Calculated properties

CoMnO3(OH) (P21/m) was studied in r²SCAN, where its density equals 5.41 g/cm³, its energy above competing phases equals 33 meV/atom and its cohesive energy equals 4.63 eV/atom.
Experimentally, BaTm2S4 (Pnma) has a density of 5.75 g/cm³ (CaFe2O4 type, X-ray density). Within HSE06, BaTm$_2$S$_4$ (Pnma, orthorhombic) is found to have a density of 5.75 g/cm³ and an energy above competing phases of -68 meV/atom.
LiYbSb (Pnma, orthorhombic) was studied in r²SCAN, where its density equals 7.06 g/cm³, its energy above competing phases equals -67 meV/atom, its cohesive energy equals 3.10 eV/atom and its states at Fermi level equals 0.26 per eV per atom.
Rb$_4$Na$_6$Cd$_2$O$_7$ (R$\bar{3}$, rhombohedral) was studied in r²SCAN, where its density equals 3.57 g/cm³ and its cohesive energy equals 2.82 eV/atom.
Within HSEsol, BaHfTe3 (P63/mmc) is found to have a density of 6.89 g/cm³ and an energy above competing phases of 87 meV/atom.
Sc$_2$HfCo (Cmcm, orthorhombic) was studied in PBE, where its density equals 6.85 g/cm³, its energy above competing phases equals 27 meV/atom, its cohesive energy equals 5.12 eV/atom and its states at Fermi level equals 0.97 per eV per atom.
In the lab, CeAl4 (I4/mmm) shows a density of 4.253 g/cm³ (tetragonal, X-ray density). Within r²SCAN, CeAl$_4$ (I4/mmm, tetragonal) is found to have a density of 4.00 g/cm³, an energy above competing phases of 29 meV/atom, a cohesive energy of 4.01 eV/atom and a states at Fermi level of 0.74 per eV per atom.
Within r²SCAN, LiCo$_2$Sn (Fm$\bar{3}$m, cubic) is found to have a density of 7.46 g/cm³ and a cohesive energy of 3.37 eV/atom.